First-principles data

[HSE06] 4H-SiC (space group P6_3mc), C-site Cl neighboring Si-site vanadium, 4H polytype, charge +3, spin 1/2, on the quasi-cubic site of C and the quasi-cubic site of Si, about Cs symmetry, nucleus: C with 3 Si at 1.87 to 1.92 Å and 1 V at 1.88 Å, 1.88 Å from the atom with the most spin: isotropic ¹³C hyperfine coupling a = -18.1 MHz, axial ¹³C hyperfine coupling b (A∥ = a + 2b) = -2.33 MHz, net spin on the atom (in its Voronoi cell) = -0.051 electrons, net s spin on the atom (in its PAW sphere) = -0.004 electrons, net p spin on the atom (in its PAW sphere) = -0.035 electrons
[PBEsol ΔSCF on r²SCAN+rVV10 geometries] clean monoclinic ZrO2(-111) surface, surface Zr atom (bonded to 6 O, and to F of the adsorbate; 0.9 Å below the adsorbate-free surface's top heavy atom; one of 3 alike) beside reacted SF4 (split into F3S (on O and Zr) and F (on Zr)), adsorbate coverage of 0.75 per nm² (remark: its lab check passed, but had no case like this; its calibration, in a metal, may not carry over; other products may be lower; less sure for a transition metal in a compound): core-level Zr 3d5/2 binding energy (from the vacuum level of the adsorbate-free surface, calibrated to one measured line) = 186.51 eV
[rev-vdW-DF2] the reaction hfac* → CHC(CF3)O* + CF3CO* on Ir(100), hfac: hexafluoroacetylacetonate (remark: not checked against measurements): reaction energy (each species adsorbed separately) = -0.63 eV
[r2SCAN] nitrogen vacancy with an added chlorine atom near the interface of SiO2 deposited on GaN(1-100), 0.5 Å deep in GaN, measured from interface 1 (remark: one site in one model; includes a wider rearrangement of the stack; not checked against measurements): passivation reaction energy (negative if exothermic) exchanging atoms with Cl2 molecules (Fermi level at mid-gap of GaN) = -1.83 eV, passivation reaction energy (negative if exothermic) from HCl, releasing 1/2 H2 (Fermi level at mid-gap of GaN) = -0.86 eV
[r2SCAN] In-Ga-Zn oxide (amorphous, 2:3:1 metal atomic ratio), O atom (bonded to 3 In; 3.97 Å from the defect) at an O vacancy with one H 2.9 Å away (charge -1; as H on metal; the missing O was bonded to 1 In and 2 Ga; the metals nearest to the vacant site are Ga at 1.4 Å, Ga at 1.6 Å, In at 2.2 Å, Ga at 2.8 Å and Ga at 3.5 Å) (remark: such values missed their lab check; a learned potential made the glass; metals trap two of the electrons, and in HSE06 such forms are almost never as stable as charge +1): quadrupole coupling C_Q of ¹⁷O = 5.36 MHz, field-gradient asymmetry η = 0.79
[r²SCAN+rVV10] amorphous Al2SiO5, reaction Al-O + HCl → Al-Cl + H-O of one molecule with one Al-O bond, at one 1.81 Å bond picked as typical, with the attacked Al bonded to 4 O, and the leaving O to 1 Si and 2 Al at angles of 112° and 122° to the bond, at the transition state (remark: a learned potential made the glass; other bonds change too): imaginary wavenumber with the rest of the glass held still = 309 cm-1, distance from the attacked Al to the leaving O = 2.51 Å, distance from the attacked Al to the molecule's Cl = 2.67 Å, distance from the molecule's Cl to the transferred H = 1.43 Å, distance from the leaving O to the transferred H = 1.50 Å
[r²SCAN on r²SCAN+rVV10 geometries] 10-cation-layer free-standing (110) slab of NaCl-type AlN (Fm-3m), 2×2 surface unit cell, area 46 Å², H2O adsorbed on both sides, 5 on each (remark: not checked against measurements): energy relative to the bulk wurtzite (P63mc) phase and free H2O at 0 K = -66.5 meV per cation, energy of the crystal that it was cut from relative to the bulk wurtzite (P63mc) phase = 331.0 meV per cation
[HSE06 on r²SCAN geometries] amorphous gallium zinc oxide with an atomic Ga:Zn ratio of 5:1, O atom (bonded to 3 Ga; 2.49 Å from the defect) at an O vacancy holding two H (charge 0; as two H on metals; the missing O was bonded to 3 Ga; nearest metals Ga at 1.7 Å, Ga at 1.9 Å, Ga at 2.0 Å, Ga at 3.2 Å and Zn at 3.2 Å) (remark: such values missed their lab check; a learned potential made the glass; includes a lasting rearrangement of the glass): quadrupole coupling C_Q of ¹⁷O = 5.61 MHz
[rev-vdW-DF2] NH3* → NH2* + H* on Rh(211) precovered with 1.7 hfac nm⁻², 1.78 nm² cell, hfac: hexafluoroacetylacetonate (remark: the layer has a lower arrangement that the search missed; the search may have missed a lower arrangement of the layer): N-H distance in the transition state (breaking bond) = 1.45 Å, magnitude of the transition state's imaginary frequency (rigid slab) = 1094 cm-1, net Bader charge on the adsorbate in the transition state = 0.02 e, zero-point correction to the forward barrier = -0.18 eV
[r2SCAN] magnesium-doped Hf0.75Zr0.25O2, monoclinic P21/c polymorph, 6.25% cation-site substitution, 3.12% of O sites vacant as compensation, relaxed lattice parameters and positions (zero stress), one Hf23Zr7Mg2O62 SQS, no configurational averaging (remark: not checked against measurements): energy relative to the polar Pca21 phase = -60.4 meV per formula unit
[PBEsol + Landauer transport] S at the (10-13)[1-210] symmetric tilt grain boundary in hcp Ru, on Ru sites, solute coverage 2.25 atoms/nm² (remark: the same calculation in r2SCAN missed its lab check on pure metals' clean boundaries; the solute changed the boundary's structure; may not be converged): specific resistance added to the clean boundary's = 0.134 fΩ m², specific resistance = 0.454 fΩ m², mean electron reflection probability = 44.2 %, Landauer conductance per area = 0.9748 ×10¹⁵ S/m²
[rev-vdW-DF2] amorphous SiO2 with a surface OH density of 4.1 nm⁻², band of the umbrella of CH3 bonded to N (2 modes per cell) at the reacting site before the step O-H* + (O)2Hf(C5H5)(NMe2)* → (O)3Hf(C5H5)* + HNMe2 (earlier: HfCp(NMe2)3 binds at O-H and loses NMe2 as HNMe2, then the grafted group loses NMe2 as HNMe2 to another O-H), 1.5 nm² surface cell (remark: not checked against measurements; one small patch, and a learned potential made the glass): infrared intensity (per cell, field normal to the surface) = 0.3 km/mol
[PBEsol] the Si vacancy on Si-terminated C40 NbSi2(10-11), top atoms shifted to the lowest form found in the cut's own cell (remark: not checked against measurements; this form of the face wouldn't be stable in equilibrium): effective formation energy (against the bulk, stoichiometric crystal at 300 °C) = 0.35 eV
[r²SCAN on r²SCAN+rVV10 geometries] 2H-MoSe2 (P63/mmc) with Zr on 4.17% of the Mo sites (6.7×10²⁰ cm⁻³), bulk layered crystal, periodic array of neutral dopants, at the undoped r2SCAN+rVV10 lattice, no spin-orbit coupling (remark: the same calculation in HSE06 missed its lab check): optical effective mass (undoped host with as many holes in rigid bands) = 1.00 m_e, unscreened plasma energy (undoped host with as many holes in rigid bands) = 1.36 eV
[r²SCAN+rVV10 + transition-state theory with a kT/h prefactor] Si dangling bond back-bonded to three N atoms near the interface of Si3N4 on the polar faces of Al0.25Ga0.75N, 5.1 Å into the amorphous Si3N4 from interface 2, the N face, (000-1), of Al0.25Ga0.75N against Si3N4, total charge 0, reaction: among the atoms of Si-H + NH3, a step that breaks Si-H, Si-H and N-H and forms Si-H, Si-H and H-N (remark: one path at one site in one model; a more direct path may be much lower; not checked against measurements): log10 of the zero-point-corrected forward rate per second (at 125 °C) = -9.5, log10 of the zero-point-corrected forward rate per second (at 400 °C) = -0.1, log10 of the zero-point-corrected reverse rate per second (at 125 °C) = -9.5, log10 of the zero-point-corrected reverse rate per second (at 400 °C) = -0.1
[r2SCAN] amorphous In-Ga oxide (In:Ga = 1:1), Ga atom (with a share of the trapped electrons; neighbours O at 1.91, 1.92 and 1.94 Å; nearest metal In at 2.69 Å; 1.72 Å from the defect) at an O vacancy holding one H (charge -1; as H on metal; the missing O was bonded to 3 In and 1 Ga; nearest metals In at 1.6 Å, Ga at 1.7 Å, In at 2.4 Å, In at 2.4 Å and Ga at 3.6 Å) (remark: not checked against measurements; a learned potential made the glass; metals trap two of the electrons, and in HSE06 such forms are almost never as stable as charge +1; without the cell's charged background, about 0.2 eV higher per unit of positive charge; with the core hole its sign may differ): initial-state Ga 1s binding-energy shift (relative to its element's mean in the defect-free film) = 0.65 eV, initial-state Ga 1s binding-energy shift (relative to the same atom without the defect) = 0.05 eV
[G0W0@ωB97X-D3(BJ)//ωB97X-D3(BJ)] gaseous SiMe3(CH2Ph), name: (benzyl)trimethylsilane: binding energy of occupied level 1 (counted from the highest, with levels of like energy grouped) = 8.5 eV, binding energy of occupied level 2 (counted from the highest, with levels of like energy grouped) = 9.1 eV, binding energy of occupied level 3 (counted from the highest, with levels of like energy grouped) = 10.8 eV, binding energy of occupied level 4 (counted from the highest, with levels of like energy grouped) = 12.0 eV, binding energy of occupied level 5 (counted from the highest, with levels of like energy grouped) = 12.6 eV, binding energy of occupied level 6 (counted from the highest, with levels of like energy grouped) = 13.4 eV
[HISS] Ga substituting for As near the interface of Al2O3 with the cation-terminated In0.5Ga0.5As(001) surface, 2.6 Å into the In0.5Ga0.5As from interface 1, the upper cation-terminated (001) face of In0.5Ga0.5As against Al2O3, at a site bonded to 2 Ga + 2 In, Fermi level at the VBM of In0.5Ga0.5As, against α-Ga and grey As (remark: one site in one model; a hybrid's energy for a metal is a doubtful reference; not checked against measurements): formation energy (charge -2) = 3.77 eV
[r²SCAN+rVV10] Si(110) surface with each topmost Si atom bonded to one H atom, etch step H2O2(g) → H2O (near the surface, with no covalent bond to it) + O (on the site's own Si and its neighbour Si), with the surface's Si-Si (the named bond) parted (the first reaction of H2O2 near the Si-Si chain bond of (*Si)(*SiH)2SiF), cell area 1.25 nm² (remark: its k-points omit Γ, so the gap may be too wide): highest occupied level of the slab (before the step, relative to vacuum) = -5.45 eV, lowest unoccupied level of the slab (before the step, relative to vacuum) = -3.37 eV
[rev-vdW-DF2] NH2NH on C6H6-precovered Mo(110) (1.7 C6H6/nm²), supercell area of 1.75 nm² (remark: this method missed its lab check on clean surfaces; the clean surface's cell may differ in width): change in adsorption energy from the clean surface (positive if weaker) = 0.30 eV
[BEEF-vdW on rev-vdW-DF2 geometries] bare (0001)-oriented cobalt surface, ordered monolayer of the thiol C12H10S (R-SH → RS* + ½ H2, R = biphenyl-4-yl) (remark: not checked against measurements; a small difference, which magnifies errors): reaction energy per added molecule (on going from 3.17 to 3.81 per nm², negative if favourable) = -2.0 eV, reaction energy per added molecule (on going from 3.81 to 4.76 per nm², negative if favourable) = -1.3 eV
[r2SCAN] a regular O atom (as a self-trapping site) near the interface of SiO2 on the polar faces of 4H-SiC (model 3), 1.1 Å into the amorphous SiO2 from interface 1, the Si face, (0001), of 4H-SiC against SiO2, at a site bonded to 2 Si (remark: one site in one model; shallow levels aren't counted): stable charge across the gap of 4H-SiC = 0.00 e
[HSE06] normal spinel MgAl2O4, Mg-site Rh (RhMg) (remark: less sure for a partly filled d or f shell; the host's gap may be too narrow): transition level above valence band (0/-1) = 5.33 eV, transition level below conduction band (0/-1) = 1.85 eV, transition level above valence band (-1/-3) = 6.71 eV, transition level below conduction band (-1/-3) = 0.48 eV
[PBEsol ΔSCF on HSE06 geometries] HfO2/SiO2 on Si(001), Si atom (bonded to 1 P at 2.31 Å and 3 Si at 2.35 to 2.37 Å; bonded to the added P; 1.8 Å into the Si from the Si/SiO2 interface at the channel's lower face) at a Si dangling bond (backed by two Si and one O) with P in place of the Si (charge 0; 0.4 Å into the Si from the Si/SiO2 interface at the channel's lower face) in a stack (remark: atoms' shifts narrowly missed their lab check; one small model of the interface; the frozen core made Si's shifts 12% too large in test molecules): core-level Si 2p binding-energy shift (relative to the mean line inside the Si without the defect) = 0.05 eV, initial-state part of the Si 2p shift (relative to the mean line inside the Si without the defect) = -0.03 eV, final-state (screening) part of the Si 2p shift (relative to the mean line inside the Si without the defect) = 0.08 eV
[PBEsol] wurtzite AlN with Zn on 8.33% of the cation sites and Zr on 8.33% of the cation sites, (0001) film at +2% biaxial strain, one quasi-random Al40Zn4Zr4N48 cell, uniform polarization reversal through the layered hexagonal structure (remark: the same calculation in r2SCAN+rVV10 missed its lab check; real films switch at far lower fields): intrinsic coercive field from the path's steepest slope (forward) = 19.9 MV/cm, intrinsic coercive field from the path's steepest slope (backward) = 20.2 MV/cm
[rev-vdW-DF2//r²SCAN+rVV10] pristine (0001) facet of h-La2O3, ligand transfer O* + SOCl2 → O-SOCl* + Cl*, which hands Cl to a top La atom (originally bonded to 6 O), 1.20 nm² supercell (remark: not checked against measurements; the ligand ends on another atom): reaction energy (from the separated reactants to the product, at the best site found) = -2.56 eV
[r²SCAN+rVV10] hydroxylated MgO(111) carrying 13.1 bridging OH per square nanometre, with adsorbed MoO2Cl2, intact molecule, surface coverage 1.09 nm^-2 (remark: a bond of the surface opens): deformation energy of the surface = 1.14 eV, deformation energy of the adsorbate = 1.35 eV, interaction energy of the deformed adsorbate and surface = -3.75 eV, nonlocal dispersion term of the adsorption energy = -0.34 eV, zero-point energy change on adsorption = 0.03 eV, highest harmonic wavenumber of the adsorbate = 985 cm-1
[HSE06] ordered Hf0.5Zr0.5O2 (space group P2_1), Zr-site Be (BeZr), atomically ordered alloy, each species in equilibrium with its pure elemental phase (remark: a hybrid suits this metal reservoir poorly; not checked against measurements): formation energy with Fermi level in mid gap = 5.50 eV, most stable charge with Fermi level in mid gap = -2 e, formation energy with Fermi level at valence band top (charge +3) = 5.06 eV, formation energy with Fermi level at valence band top (charge +2) = 5.99 eV, formation energy with Fermi level at valence band top (charge -2) = 11.23 eV
[r²SCAN+rVV10] single Ni atom adsorbed at an A-type, square-microfaceted step of Cu(111): energy at the step's foot relative to the terrace = -0.763 eV
[HSE06] wurtzite GaN (space group P63mc), Fe on Ga's site next to Li on Ga's site, charge -1, spin 3, about Cs symmetry, nucleus: Ga with 4 N at 1.90 to 1.98 Å, 3.15 Å from the atom with the most spin, mean of 2 alike (remark: a state with opposed spins is lower; not HSE06's ground state; the isotropic part lacks core polarization): principal ⁶⁹Ga hyperfine value (smallest in size) = 10.0 MHz, principal ⁶⁹Ga hyperfine value (middle in size) = 10.6 MHz, principal ⁶⁹Ga hyperfine value (largest in size) = 14.0 MHz
[HSE06-D3(BJ)//r²SCAN+rVV10] (0001) surface of α-Al2O3, hydroxylated with 15.3 bridging OH per nm², reaction O-H* + (O)2Zr(NMe2)2* → (O)3Zr(NMe2)* + HNMe2 (later ligand exchange; following O-H* + Zr(NMe2)4 → O-Zr(NMe2)3* + HNMe2 and then O-H* + O-Zr(NMe2)3* → (O)2Zr(NMe2)2* + HNMe2; the grafted Zr is bonded to two O and one OH of the surface), cell area 1.37 nm²: lowest unoccupied level of the slab (after the step, with any gaseous product gone, relative to vacuum) = -0.86 eV
[HSE06 ΔSCF on r²SCAN+rVV10 geometries] hydroxylated monoclinic HfO2(-111), with 2.3 terminal OH and 2.3 bridging OH per nm², F atom (bonded to Si, and to Hf of the surface) of intact adsorbed SiF2, coverage 0.76 per nm² (remark: its lab check passed, but had no case like this): core-level F 1s binding energy (from the vacuum level of the adsorbate-free surface, calibrated to one measured line) = 691.19 eV